Simulation summary

Calculations on a freestanding Hf0.5Zr0.5O2 membrane with (001) faces and 6 cation layers, derived from the monoclinic P21/c polymorph (alternating planes of hafnium and zirconium, uptake of 3 H2O per 27 Å² cell on each face) with one-shot HSE06 on r2SCAN+rVV10 orbitals and geometries (remark: not checked against measurements) yield an energy with respect to the bulk monoclinic (P21/c) phase and isolated H2O at 0 K of -63.2 meV per cation and a polymorph energy of the bulk from which the slab was cut, measured from the monoclinic (P21/c) bulk of 0.1 meV per cation.

Calculations on a freestanding HfO2 membrane with (001) faces and 6 cation layers, derived from the monoclinic P21/c polymorph (2 H2O(ads) per side per cell, cell area 26 Å²) with one-shot HSE06 on r2SCAN+rVV10 orbitals and geometries (remark: not checked against measurements) yield an energy with respect to the bulk monoclinic (P21/c) phase and isolated H2O at 0 K of 10.3 meV per cation.

Calculations on an unsupported 6-cation-layer ZrO2 (100) slab cleaved from the antipolar Pbca phase (orientation given for a 10.1 × 5.3 × 5.1 Å bulk cell, each surface carrying 3 adsorbed H2O per 27 Å²) with one-shot HSE06 on r2SCAN+rVV10 orbitals and geometries (remark: not checked against measurements) yield an energy with respect to the bulk monoclinic (P21/c) phase and isolated H2O at 0 K of -31.1 meV per cation and a polymorph energy of the bulk from which the slab was cut, measured from the monoclinic (P21/c) bulk of 54.5 meV per cation.